First-principles data

trigonal SnK2As2S6 (space group P-3); r2SCAN+rVV10; K 3p electron count per atom (filled states) 6.0; DOS-weighted average of E − E_VBM over occupied K 3p states -12.96 eV; Sn 5s electron count per atom (filled states) 1.2; DOS-weighted average of E − E_VBM over occupied Sn 5s states -7.91 eV; Sn 5p electron count per atom (filled states) 2.0; As 4s electron count per atom (filled states) 1.7
tetragonal Cs5Se2I (space group I4/mcm); r2SCAN+rVV10; Cs 5p electron count per atom (filled states) 6.0; DOS-weighted average of E − E_VBM over occupied Cs 5p states -8.71 eV; Se 4p electron count per atom (filled states) 5.4; DOS-weighted average of E − E_VBM over occupied Se 4p states -0.38 eV; I 5p electron count per atom (filled states) 5.7; DOS-weighted average of E − E_VBM over occupied I 5p states -2.67 eV
VSbS4 (space group C2/m); r2SCAN+rVV10; V 3d electron count per atom (filled states) 3.6; DOS-weighted average of E − E_VBM over occupied V 3d states -1.78 eV; Sb 5s electron count per atom (filled states) 1.5; DOS-weighted average of E − E_VBM over occupied Sb 5s states -10.02 eV; Sb 5p electron count per atom (filled states) 2.4; S 3p electron count per atom (filled states) 4.6
orthorhombic Ga2RhBa (space group Pmmn); r2SCAN; Ba 5p electron count per atom (filled states) 5.9; barium 5p band centre (filled states only, Fermi level at zero) -13.79 eV; Rh 4d electron count per atom (filled states) 8.5; rhodium 4d band centre (filled states only, Fermi level at zero) -2.31 eV; Ga 4s electron count per atom (filled states) 1.2; gallium 4s band centre (filled states only, Fermi level at zero) -6.41 eV
tetragonal AuFeY2 (space group P4/mmm); r2SCAN; Y 4d electron count per atom (filled states) 2.3; yttrium 4d band centre (filled states only, Fermi level at zero) -1.93 eV; Fe 3d electron count per atom (filled states) 6.7; iron 3d band centre (filled states only, Fermi level at zero) -2.16 eV; Au 5d electron count per atom (filled states) 9.6; gold 5d band centre (filled states only, Fermi level at zero) -5.09 eV
Ca2IrAu3Ga4 (space group P-4m2); r2SCAN; Ga 4p electron count per atom (filled states) 2.5; gallium 4p band centre (filled states only, Fermi level at zero) -3.38 eV
tetragonal Rh4Ca2Sb3As (space group P-4m2); r2SCAN; As 4s electron count per atom (filled states) 1.7; arsenic 4s band centre (filled states only, Fermi level at zero) -11.64 eV; As 4p electron count per atom (filled states) 3.7; arsenic 4p band centre (filled states only, Fermi level at zero) -4.02 eV
monoclinic UTlOBr4 (space group C2/m); r2SCAN+rVV10; U 5f electron count per atom (filled states) 2.7; DOS-weighted average of E − E_VBM over occupied U 5f states -1.35 eV; O 2p electron count per atom (filled states) 4.4; DOS-weighted average of E − E_VBM over occupied O 2p states -3.85 eV; Br 4p electron count per atom (filled states) 5.2; DOS-weighted average of E − E_VBM over occupied Br 4p states -1.76 eV